compound & symmetry & case & method & remark & result \\
\hline
Ru & P63/mmc & kink in the close-packed steps (A and B in turn) on the (0001) surface, unreconstructed, from the vicinal (-1 4 -3 25) surface with kinks 9.4 Å apart and terraces 8.3 Å wide, mean of the A and B steps & RPBE on rescaled PBEsol geometries & the same calculation in r2SCAN+rVV10 missed its lab check & E_kink 273 meV; estimated mean kink–kink distance for noninteracting thermal kinks at T = 25 °C 5500 nm; estimated mean kink–kink distance for noninteracting thermal kinks at T = 200 °C 110 nm; estimated mean kink–kink distance for noninteracting thermal kinks at T = 400 °C 15 nm \\
wolfram & Im-3m & kink site on a step edge running along [001] on the (110) face, non-reconstructed (10 5 -1) vicinal model, 7.9 Å between kinks, 6.7 Å terraces & DFT (PBEsol) & the same calculation in r2SCAN+rVV10 missed its lab check; negative in at least one functional, perhaps from numerical error or the kinks' interaction & E_kink -31 meV \\